First-principles data

Within DFT-HSE06, a defect pair of a Ca substitutional on Al and a F substitutional on O (Ca_Al–F_O) in α-aluminium oxide in R-3c (energetically preferred configuration in each charge state) (remark: not checked against measurements) is found to have a charge-state transition level (0/-2) referenced to the VBM of 7.67 eV, a pressure dependence of the (0/-2) level above EV, d(ET − EV)/dP of 17 meV/GPa and a pressure coefficient of the energy separation from the (0/-2) level up to the CBM of 34 meV/GPa.

Within DFT-r2SCAN, a Tc substitutional on Sn (Tc_Sn) in rutile tin(IV) oxide in P42/mnm (energetically preferred configuration in each charge state) (remark: not checked against measurements) is found to have a charge-state transition level (+1/0) referenced to the VBM of 0.97 eV, a pressure dependence of the (+1/0) level above EV, d(ET − EV)/dP of 13 meV/GPa and a pressure coefficient of the energy separation from the (+1/0) level up to the CBM of 40 meV/GPa.

A defect pair of a Zn substitutional on Al and a vacancy on the N sublattice (Zn_Al–V_N) in aluminium nitride (net magnetization 1 μB (q = +1), 0 μB (q = 0)) was studied in DFT-r2SCAN (remark: this method missed its lab check), where its charge-state transition level (+1/0) referenced to the VBM equals 0.96 eV and its charge-state transition level (+1/0) under the CBM equals 3.94 eV.

A defect pair of a S substitutional on O and a vacancy on the O sublattice (S_O–V_O) in monoclinic hafnium dioxide (O sites with 3 Hf ligands, mean bond length 2.08 Å, and 3 Hf ligands, mean bond length 2.08 Å, net spin moment 1 μB when the charge is +3 and 0 μB when it is +2, metastable geometry at charge +3) was studied in DD-r2SCAN (remark: it has rearranged away from the named sites; one charge is never the lowest (negative U)), where its charge-state transition level (+3/+2) referenced to the VBM equals 1.14 eV and its charge-state transition level (+3/+2) under the CBM equals 5.44 eV.

A N substitutional on O (N_O) in hafnium(IV) silicate in I41/amd (net magnetization 1 μB (q = 0), 0 μB (q = -1)) was studied in DFT-r2SCAN (remark: this method missed its lab check), where its charge-state transition level (0/-1) referenced to the VBM equals 1.81 eV and its charge-state transition level (0/-1) under the CBM equals 4.19 eV.

Within r2SCAN+rVV10 with HSE06 band edges, an interstitial Si atom (Si_i) in BiSbTe3 in P2/m (ordered alloy) (remark: an unsure finite-size correction; a lower state may be missing; spin-orbit coupling matters here, and is left out; this method missed its lab check) is found to have a charge-state transition level (+4/+2) referenced to the VBM of 0.35 eV and a charge-state transition level (+4/+2) under the CBM of 0.26 eV.

Within DD-RSH-CAM, a Ti substitutional on Zn (Ti_Zn) in ordered Mg0.125Zn0.875Se in F-43m (chemically ordered alloy, 4b site, 4 Se neighbors, mean bond length 2.47 Å) (remark: less sure for a partly filled d or f shell; this method missed its lab check) is found to have a charge-state transition level (+2/+1) referenced to the VBM of 0.33 eV, a charge-state transition level (+2/+1) under the CBM of 2.87 eV, a charge-state transition level (+1/0) referenced to the VBM of 1.61 eV and a charge-state transition level (+1/0) under the CBM of 1.59 eV.

an adatom of F on free-standing monolayer WSe2 (2H) under 4% biaxial tension was studied in dielectric-dependent range-separated hybrid r2SCAN (remark: such values missed their lab check), where its charge-state transition level (0/-1) referenced to the VBM equals 1.05 eV, its charge-state transition level (0/-1) under the CBM equals 0.91 eV and its charge-state transition energy E(0/-1) on the absolute vacuum scale equals -4.80 eV.

Within DFT-HSE06, Ge on Sb's site in Al8SbAs7 in F-43m (an ordered alloy) (remark: may be too deep; not checked against measurements) is found to have a charge-state transition level (0/-1) referenced to the VBM of 0.34 eV and a charge-state transition level (0/-1) under the CBM of 1.32 eV.

Within DFT-HSE06, a Bi substitutional on Dy (Bi_Dy) in cubic dysprosium(III) oxide (lattice site of multiplicity 8 and Wyckoff letter a, bonded to 6 O, bond lengths averaging 2.28 Å) (remark: spin-orbit coupling matters here, and is left out; the host's gap may be too narrow; 4f levels left out) is found to have a charge-state transition level (+2/0) referenced to the VBM of 1.86 eV, a charge-state transition level (+2/0) under the CBM of 3.60 eV, a charge-state transition level (0/-2) referenced to the VBM of 4.78 eV and a charge-state transition level (0/-2) under the CBM of 0.69 eV.

Within G0W0 from r2SCAN + r2SCAN+rVV10 relaxation energies, Cd on As's site in monoclinic As2Se3 in P21/c (on the 4e site with 3 Se neighbours at a mean 2.42 Å) (remark: a charge may not be stable; not converged with the cell's size; not checked against measurements) is found to have a charge-state transition level (+3/+1) referenced to the VBM of 0.14 eV.

Within DD-RSH-CAM, a Sb substitutional on Mg (Sb_Mg) in ordered Mg0.5Zn0.5Se in P-4m2 (ordered alloy) is found to have a charge-state transition level (0/-1) referenced to the VBM of 3.15 eV and a charge-state transition level (0/-1) under the CBM of 0.61 eV.

Within DFT-r2SCAN, an extra Sb atom in amorphous La2O3 (mean over cells' lowest sites) (remark: not checked against measurements; a learned potential made the glass; charge or spin leaves the guest in some cells; an electronic state is unsure; a charge between them is left out, as it didn't stay on the guest) is found to have a charge-state transition level (+5/+3) referenced to the VBM of 0.77 eV.

Within DFT-HSE06, an interstitial O atom (O_i) in zinc monoselenide (remark: a lower state may be missing; the host's gap may be too narrow; this method missed its lab check) is found to have a charge-state transition level (+1/0) referenced to the VBM of 0.14 eV and a charge-state transition level (+1/0) under the CBM of 2.29 eV.

An interstitial Co atom (Co_i) in stibnite (antimony(III) sulfide) was studied in r2SCAN+rVV10 with HSE06 band edges (remark: a lower state may be missing; less sure for a partly filled d or f shell), where its charge-state transition level (+2/+1) referenced to the VBM equals 0.89 eV, its charge-state transition level (+2/+1) under the CBM equals 0.94 eV, its charge-state transition level (+1/-3) referenced to the VBM equals 1.33 eV and its charge-state transition level (+1/-3) under the CBM equals 0.50 eV.

an extra In atom in amorphous CaMgSi2O6 (mean over cells' lowest sites) was studied in PBEsol on r2SCAN geometries (remark: not checked against measurements; a learned potential made the glass), where its charge-state transition level (+3/+1) referenced to the VBM equals 1.71 eV and its charge-state transition level (+1/0) referenced to the VBM equals 3.87 eV.